Simulation summary

Compound; Case; Functional; W-O distance (bond to the leaving group) [Å]
second intermediate species formed when an aqueous HF2⁻ ion breaks the tungsten–oxygen bond of the WO3 model compound WO2(OH)-OWO2OH; "2 further explicit waters, etchant at 1 mol/L, a path on which the metal first binds the new group; at this point: with the bond whole and a new group other than water on the metal"; B3LYP-D4/C-PCM; 1.904